Computed values

According to r2SCAN+rVV10, a free-standing (110) film of 10 cation layers cut from zinc blende (F-43m) GaN (indexed on a 4.5 × 4.5 × 4.5 Å cell, 2×2 cell, with 6 H2O taken up on each face per 57 Å² cell) (remark: not checked against measurements) has a mean cation Bader charge in cation layer 1 (counted from the surface, mean of both faces) of 1.78 e, a mean cation Bader charge in cation layer 2 (counted from the surface, mean of both faces) of 1.65 e, a mean cation Bader charge in cation layer 3 (counted from the surface, mean of both faces) of 1.61 e, a mean cation Bader charge in cation layer 4 (counted from the surface, mean of both faces) of 1.61 e and a mean cation Bader charge in cation layer 5 (counted from the surface, mean of both faces) of 1.61 e.

According to r2SCAN+rVV10, an unsupported r-HfO2(111) film (R3, 5 cation layers) (Miller indices on a 5.1 × 5.1 × 5.1 Å lattice, 1 HF per 44 Å² cell on each face, face names set by the polarization of the unrelaxed cut) (remark: not checked against measurements; the film left that phase as it relaxed, and what it became depends on the search) has a mean cation Bader charge in cation layer 1 (counted from the polarization's positive face) of 2.67 e, a mean cation Bader charge in cation layer 2 (counted from the polarization's positive face) of 2.68 e, a mean cation Bader charge in cation layer 3 (counted from the polarization's positive face) of 2.68 e, a mean cation Bader charge in cation layer 4 (counted from the polarization's positive face) of 2.68 e and a mean cation Bader charge in cation layer 5 (counted from the polarization's positive face) of 2.67 e.

At the r2SCAN+rVV10 level, an unsupported (100) nanosheet comprising 8 cationic layers of t-ZrO2 (P42/nmc) (indices based on a 3.6 × 3.6 × 5.2 Å unit cell, 2×1 in-plane supercell, no adsorbates) (remark: not checked against measurements; it may have no barrier to the lower form; only metastable) shows a mean cation Bader charge in cation layer 1 (counted from the face with the higher vacuum level) of 2.58 e, a mean cation Bader charge in cation layer 2 (counted from the face with the higher vacuum level) of 2.66 e, a mean cation Bader charge in cation layer 3 (counted from the face with the higher vacuum level) of 2.68 e, a mean cation Bader charge in cation layer 4 (counted from the face with the higher vacuum level) of 2.69 e, a mean cation Bader charge in cation layer 5 (counted from the face with the higher vacuum level) of 2.69 e and a mean cation Bader charge in cation layer 6 (counted from the face with the higher vacuum level) of 2.69 e.